Calculations on a Se substitutional on Te (next to 1 Ag and 3 Pt) in platinum silver telluride (Pt₃Ag₃Te₈) (space group R-3m) (substituted fraction x = 1/16) with DFT-LDA yield an electronic density of states near the Fermi level (within about 0.4 eV) of 0.539 states/eV per atom.
Calculations on Ga substituting for Ge (site 3 of 3) in Ge3Si (space group Pmma) (1 in 24) with MACE-MPA-0 (machine-learned potential) yield an energy of substitution of 0.2 eV.
Calculations on a Hf substitutional on Zr in Y-Zr-Zn compound YZrZn (space group Cmcm) (substituted fraction x = 1/12) with AM05 (remark: doubtful: it includes the strain energy of another functional's geometry) yield an energy of substitution of 0.1 eV.
Calculations on a neutral Rh antisite on the Zn site in Ba-Rh-Zn compound BaRh₂Zn (space group R3m) (32-atom host supercell) with r²SCAN yield a mean radial shift ⟨Δr⟩ of the defect's first neighbours (negative if inward) of 0.033 angstrom and a largest displacement magnitude among host-lattice atoms of 0.105 angstrom.
With r²SCAN, we obtain for RuPtAl2 (space group P4/mmm) an electronic density of states near the Fermi level (within about 0.4 eV) of 0.170 states/eV per atom.
With GGA-PBEsol, we obtain for a Zn substitutional on W (site 2 of 2) in monoclinic WO₃ (space group P2₁/c) (substituted fraction x = 1/8) a lattice parameter a of 7.675 angstrom, a cell length b of 7.576 angstrom, a lattice constant c of 10.87 angstrom, an average distance from the dopant site to its 6 nearest neighbors of 1.975 angstrom and a volume change per atom of 1.950 %.
With r²SCAN, we obtain for the Ta-Mn-Co compound TaMn₂Co₃ (space group Cmmm) a net magnetic moment μ of 1.7 μB/atom.
With rev-vdW-DF2, we obtain for PdPtSi₂S₆ (space group Cm) an atomic volume of 21 Å3/atom.
With PET-MAD-S 1.6 (machine-learned potential), we obtain for francium thorium iodide (Fr₂ThI₆) (space group P-3m1) (remark: without LO-TO splitting) a top zone-centre optical mode of 140 1/cm.
Calculations on Hf₇ZrFe₂Ni₂As₄ (space group Cm) with PET-OMat-S (machine-learned potential) yield a polycrystalline shear wave velocity of 2.498 km/s and a θ_D from elastic constants of 320.2 K.
Calculations on the (100) surface of AlB2N2P (space group I-4m2) (5.9 Å film) with GGA-PBEsol (remark: doubtful: the cells may differ in a second way, such as a distortion that only some of them made, so their differences needn't come from the stated change) yield a theoretical E_g^dir of 1.074 eV.
Calculations on the neutral Mo vacancy in zirconium niobium molybdenum nitride (Zr₃Nb₂MoN₆) (space group P-6m2) (48-atom supercell, elemental reference states) with GGA-PBEsol yield an E_f of 0.9 eV.
Calculations on the (010) surface plane of titanium vanadium carbide (Ti₃V₂C₅) (space group C2/m) (8.4 Å thick film) with r²SCAN yield an electronic density of states near the Fermi level (within about 0.2 eV) of 0.258 states/eV per atom.
With vdW-DF2, we obtain for the (010) surface plane of indium manganese nickel oxide (In₂MnNiO₆) (space group P2₁/c) (8.0 Å thick film) an ionization energy of 6.2 eV.
With B3LYP, we obtain for neutral interstitial Ga in chromium gallium titanium selenide (Cr₃GaTiSe₈) (space group R3m) (26-atom host supercell) (remark: doubtful) a theoretical width of the largest electronic gap close to E_F of 0.298 eV and a theoretical highest occupied to lowest unoccupied eigenvalue gap of 0.298 eV.
With WC, we obtain for RbLi2F3 (space group I4/mmm) a theoretical electronic band gap of 7.0 eV.
Calculations on chalcopyrite AgAlSe2 (space group I-42d) with WC (remark: doubtful: it includes the strain energy of another functional's geometry) yield a formation energy per atom of -0.6 eV/atom.
With SOGGA, we obtain for Mn2Pt5Zn (space group Pbam) a net magnetic moment μ of 1.1 μB/atom.
Calculations on the CsAgTeS₃ (001) surface (space group P2₁/c) (4.1 Å thick film) with HISS+SOC yield an ionization energy of 5.2 eV.
With SG4, we obtain for titanium tantalum niobium carbide (Ti₂TaNbC₃) (space group R3m) an electronic density of states near the Fermi level (within about 0.2 eV) of 0.565 states/eV per atom.
Calculations on the BaSr₃Sb₂O (100) surface (space group I4mm) (5.0 Å thick film) with TASK (remark: doubtful) yield a theoretical electronic band gap of 1.5 eV.
With HSE03, we obtain for the (100) surface of Cs2IrFCl5 (space group I4mm) (3.6 Å film) a theoretical electronic band gap of 1.4 eV.
With DFT-LDA, we obtain for Co substituting for Ni in HfNi2As2 (space group P-3m1) (1 in 12) an electronic density of states near the Fermi level (within about 0.4 eV) of 0.659 states/eV per atom.
Calculations on the Zr-Ti-Mo-Pd compound ZrTiMoPd (space group F-43m) with rev-vdW-DF2 yield an electronic density of states near the Fermi level (within about 0.4 eV) of 0.630 states/eV per atom.
Calculations on the (10-10) surface of wurtzite BP (space group P63mc) (13.8 Å film) with r²SCAN+D4 (remark: doubtful: it includes the strain energy of another functional's geometry) yield a surface energy per unit area of 1.8 J m-2.
With r²SCAN, we obtain for the (001) surface plane of In-Al compound InAl₈ (space group I4/mmm) (6.0 Å thick film) (remark: doubtful) an electronic density of states near the Fermi level (within about 0.2 eV) of 0.482 states/eV per atom.
With r²SCAN, we obtain for CdHg₃S₂Se₂ (space group Amm2) a bulk modulus K of 54 GPa.
Calculations on the neutral Rh vacancy in Fe-Rh-Pt compound FeRh₂Pt (space group P4/mmm) (32-atom host supercell) with GGA-PBEsol yield an electronic density of states near the Fermi level (within about 0.4 eV) of 1.037 states/eV per atom, a DOS spin polarization near E_F of 6.09 % and a maximum spin magnetic moment on a single atom of 3.147 μB.
With vdW-DF2, we obtain for the (11-20) surface plane of magnesium cadmium zinc telluride (MgCdZn₂Te₄) (space group P3m1) (11.0 Å thick film) a theoretical E_g^dir of 1.603 eV.
Calculations on Mo substituting for V in VRuGa (space group I4mm) (1 in 9) with GGA-PBEsol yield an electronic density of states near the Fermi level (within about 0.4 eV) of 0.620 states/eV per atom.
Calculations on the (100) surface of Pb7S5Se2 (space group P-1) (8.2 Å film) with GGA-PBEsol yield a theoretical electronic band gap of 1.0 eV.
Calculations on a thin (010)-oriented layer of Ir-Co compound IrCo (~8 Å thick ({0001} of the parent hexagonal lattice), outermost Co replaced by Pt) with WC yield a net magnetic moment μ of 0.4 μB/atom.